r2SCAN run on SmTlZn in P6₃/mmc finished: electrons per atom (filled shells, Tl 6p) = 2.9, band centre from the Fermi level (filled shells, Tl 6p) = -2.00 eV
r2SCAN run on Al₂Ti₃Zn₂ in Cmmm finished: calculated band gap = 0.00 eV
r²SCAN+U run on AlBa₂Cu₂F₁₁ in P3₂ finished: volume = 13.5 Å³ per atom
r2SCAN run on InMnV₆ in Pm3̄ finished: states at the Fermi level per eV per atom of its element (V 3d) = 0.63, states at the Fermi level per eV per atom of its element (Mn 3d) = 0.58, states at the Fermi level per eV per atom of its element (In 5s) = 0.010, states at the Fermi level per eV per atom of its element (In 5p) = 0.082